First-principles data

[DFT (PBEsol)] TiMoPd6 [Pmm2], neutral Mo-on-Ti antisite, 32-atom cell: density of states within about 0.4 eV of the Fermi level = 0.703 states/eV per atom
[r2SCAN+SOC] Ta2PdC [R-3m], neutral palladium-on-tantalum antisite (PdTa), simulation box of 28 atoms: density of states within about 0.4 eV of the Fermi level = 0.497 states/eV per atom
[DFT (PBEsol)] InGaAlAsSb2 [P1]: volume = 28.5 Å³ per atom
[r2SCAN+rVV10] TeP2O6F2 [P-3], 2D form, 1 layer thick (remark: doubtful: it includes the strain energy of another functional's geometry): formation energy = -2.11 eV per atom
[DFT (PBEsol)] SrRuRhP2 [I-4m2], hafnium dopant on a strontium site (HfSr), 1-in-5 replacement: substitution energy = 2.24 eV
[WC] W3MoC4 [Imm2]: density of states within about 0.2 eV of the Fermi level = 0.167 states/eV per atom
[TM] Ca2Bi2Te3SeBr2 [Cm] (remark: doubtful: it includes the strain energy of another functional's geometry): formation energy = -1.11 eV per atom
[WC] V3Mo2Rh(110) surface [P4/mmm], thickness t = 6.4 Å (remark: doubtful: it includes the strain energy of another functional's geometry): surface energy = 2.84 J/m²
[r2SCAN+SOC] CsBiN [C2/m]: computed band gap = 0.00 eV
[MACE-MPA-0 (machine-learned potential)] YWN2 [Pnma]: shear modulus (Hill average) = 113.3 GPa, Young's modulus (Hill average) = 290.6 GPa, Poisson's ratio (Hill average) = 0.282, longitudinal speed of sound in a polycrystal = 6.036 km/s, transverse speed of sound in a polycrystal = 3.324 km/s, elastic Debye temperature = 479.4 K
[PET-OMat-S (machine-learned potential)] Hg2SeTe [R3m], neutral Se-on-Hg antisite (next to 4 Te), 32-atom cell, from the pure elements (remark: doubtful): formation energy = 1.12 eV
[DFT-LDA] iridium monoboride [Pnma]: density of states within about 0.2 eV of the Fermi level = 0.118 states/eV per atom